Computed values

We ran GGA-PBEsol on the (110) surface of TiNbRu2 (space group P4/mmm) (6.5 Å film) and found that its mean nearest-neighbor separation is 2.623 Å, its geometric slab thickness excluding atomic radii is 4.519 Å and its shortest interatomic contact is 2.567 Å.
We ran GGA-PBE on the (010) face of NiTiGe₂ (space group No. 31) (film thickness 11.8 Å) and found that its mean nearest-neighbor separation is 2.488 Å, its geometric slab thickness excluding atomic radii is 10.51 Å and its shortest interatomic contact is 2.418 Å.
When the (001) face of FeB-type TiB (film thickness 4.5 Å) is calculated with GGA-PBEsol, the mean nearest-neighbor separation is 1.959 Å, the geometric slab thickness excluding atomic radii is 3.311 Å and the shortest interatomic contact is 1.748 Å.
When the (0001) face of alpha-Co (space group No. 194) (film thickness 5.9 Å) is calculated with GGA-PBEsol, the mean nearest-neighbor separation is 2.414 Å, the geometric slab thickness excluding atomic radii is 3.909 Å and the shortest interatomic contact is 2.414 Å.
We ran r²SCAN on the (100) surface of orthorhombic ZnSiN2 (space group Pna21) (10.5 Å film) and found that its mean nearest-neighbor separation is 1.760 Å, its geometric slab thickness excluding atomic radii is 8.967 Å and its shortest interatomic contact is 1.636 Å.
When the (112̄0) face of AlCuNi (space group No. 156) (film thickness 4.0 Å) is calculated with GGA-PBEsol, the mean nearest-neighbor separation is 2.385 Å, the geometric slab thickness excluding atomic radii is 2.939 Å and the shortest interatomic contact is 2.320 Å.
When the (010) surface of TiTaAl4 (space group Amm2) (5.9 Å film) is calculated with GGA-PBEsol, the mean nearest-neighbor separation is 2.739 Å, the geometric slab thickness excluding atomic radii is 4.117 Å and the shortest interatomic contact is 2.675 Å.
When the (112̄0) face of PbCdSSe (space group No. 160) (film thickness 6.1 Å) is calculated with GGA-PBEsol, the mean nearest-neighbor separation is 2.596 Å, the geometric slab thickness excluding atomic radii is 4.857 Å and the shortest interatomic contact is 2.480 Å.
When a (111) slab of Ta (ca. 13 Å thick, outermost tantalum exchanged for niobium) is calculated with GGA-PBEsol, the mean nearest-neighbor separation is 2.735 Å, the geometric thickness (center to center of the outermost atoms) is 11.76 Å and the first-neighbor distance from a substitutional site to the film's host atoms is 2.609 Å.
We ran GGA-PBEsol on the (100) face of MoWVSi₆ (space group No. 42) (film thickness 9.0 Å) and found that its mean nearest-neighbor separation is 2.521 Å, its geometric slab thickness excluding atomic radii is 6.820 Å and its shortest interatomic contact is 2.490 Å.
When the (110) face of 3C-GaP (film thickness 9.6 Å) is calculated with r²SCAN, the mean nearest-neighbor separation is 2.337 Å, the geometric slab thickness excluding atomic radii is 8.097 Å and the shortest interatomic contact is 2.314 Å.
When the (110) face of rock-salt TiN (space group No. 225) (film thickness 4.5 Å) is calculated with GGA-PBE, the mean nearest-neighbor separation is 2.061 Å, the geometric slab thickness excluding atomic radii is 2.956 Å and the shortest interatomic contact is 2.014 Å.
We ran rev-vdW-DF2 on a free-standing 2D crystal of r-BN (2-layer-thick film) and found that its mean nearest-neighbor separation is 1.451 Å, its geometric thickness (center to center of the outermost atoms) is 3.287 Å and its average interlayer distance d is 3.285 Å.
We ran GGA-PBEsol on the (110) surface of Pb2SSe (space group P4/mmm) (9.0 Å film) and found that its mean nearest-neighbor separation is 2.909 Å, its geometric slab thickness excluding atomic radii is 5.994 Å and its shortest interatomic contact is 2.823 Å.
We ran GGA-PBE on the (112̄0) face of ordered Ga₀.₅Al₀.₅P (space group No. 156) (film thickness 5.8 Å) and found that its mean nearest-neighbor separation is 2.347 Å, its geometric slab thickness excluding atomic radii is 4.254 Å and its shortest interatomic contact is 2.318 Å.
When a (11-20) film of SrGe2 (about 8 Å thick, with La for the outermost Sr) is calculated with GGA-PBE, the mean nearest-neighbor separation is 2.777 Å, the geometric thickness (center to center of the outermost atoms) is 6.671 Å and the first-neighbor distance from a substitutional site to the film's host atoms is 3.168 Å.